Simulation summary

Within PET-MAD, harmonic (on a structure that the potential relaxed and DFT didn't), triclinic Cl3 H4 Si2 (No. 1) is found to have a lowest zone-center optical phonon frequency (MLIP, imaginary shown as negative) of 29 cm⁻¹, a highest zone-centre mode wavenumber from an ML force field neglecting LO/TO splitting of 2358 cm⁻¹, a phonon ω_min over cell-doubling q (ML potential, < 0 if imaginary) of 11 cm⁻¹ and a MLIP maximum phonon frequency of 2358 cm⁻¹.

orthorhombic molybdic oxide (MoO₃) (No. 40) was studied in a learned potential, harmonic, on a structure that the potential relaxed and DFT didn't, where its lowest zone-center optical phonon frequency (MLIP, imaginary shown as negative) equals 102 cm⁻¹, its highest zone-centre mode wavenumber from an ML force field neglecting LO/TO splitting equals 1022 cm⁻¹, its phonon ω_min over cell-doubling q (ML potential, < 0 if imaginary) equals 47 cm⁻¹, its imaginary soft-mode frequency from an ML potential (most negative value, 0 if none) equals 0 cm⁻¹, its MLIP maximum phonon frequency equals 1033 cm⁻¹ and its average phonon frequency from a machine-learning interatomic potential equals 415 cm⁻¹. Experiment gives MoO3 (α, orthorhombic, Pnma) a highest zone-centre phonon of 995 cm⁻¹ (powder, Raman-active modes only, Raman scattering).